DFT results

According to r²SCAN (VASP), oxygen on Pt_ML/Ir(111) exposed to 3 L O2 at 350 K has an E_ads of the last O atoms of -0.73 eV and an average adsorption energy per O atom of -0.66 eV.

According to the mean of r²SCAN and BEEF-vdW, oxygen on Pt_ML/Ru(0001) exposed to 1 L O2 at 450 K has an E_ads of the last O atoms of -0.37 eV and an average adsorption energy per O atom of -0.31 eV.

At the BEEF-vdW (VASP) level, oxygen on Ta(110), after 1.3 L of O2 at 350 K shows an E_ads of the last O atoms of -4.74 eV and an average adsorption energy per O atom of -4.78 eV.

According to the mean of r²SCAN and BEEF-vdW, oxygen on Co(0001), after 3 L of O2 at 300 K (remark: a bulk oxide is more stable) has an E_ads of the last O atoms of -2.20 eV and an average adsorption energy per O atom of -2.50 eV.

At the the mean of r²SCAN and BEEF-vdW level, oxygen on Pd_ML/Au(111) exposed to 1 L O2 at 700 K shows an E_ads of the last O atoms of -1.39 eV and an average adsorption energy per O atom of -1.36 eV.

At the the mean of r²SCAN and BEEF-vdW level, oxygen on Rh_ML/Ir(111) exposed to 10 L O2 at 450 K shows an E_ads of the last O atoms of -1.51 eV and an average adsorption energy per O atom of -1.79 eV.

At the r²SCAN (VASP) level, oxygen on Pt(111), after 1 L of O2 at 350 K shows an E_ads of the last O atoms of -1.20 eV and an average adsorption energy per O atom of -1.20 eV.

According to r²SCAN (VASP), oxygen on Pd_ML/Pt(111) exposed to 3 L O2 at 350 K has an E_ads of the last O atoms of -1.45 eV and an average adsorption energy per O atom of -1.45 eV.

At the PET-MAD (a learned potential) level, O on V(110) exposed to 100 L O2 at 350 K shows an E_ads of the last O atoms of -3.83 eV and an average adsorption energy per O atom of -5.51 eV.

According to the mean of r²SCAN and BEEF-vdW, oxygen on Ti(0001), after 12 L of O2 at 450 K has an E_ads of the last O atoms of -5.50 eV and an average adsorption energy per O atom of -5.91 eV.

At the BEEF-vdW (VASP) level, oxygen on Ir(111), after 100 L of O2 at 300 K shows an E_ads of the last O atoms of -0.62 eV and an average adsorption energy per O atom of -1.26 eV.

According to r²SCAN (VASP), O on Pd(111) exposed to 1 L O2 at 700 K has an E_ads of the last O atoms of -1.59 eV and an average adsorption energy per O atom of -1.61 eV.

At the the mean of r²SCAN and BEEF-vdW level, O on W(110) exposed to 3 L O2 at 300 K shows an E_ads of the last O atoms of -4.08 eV and an average adsorption energy per O atom of -4.08 eV.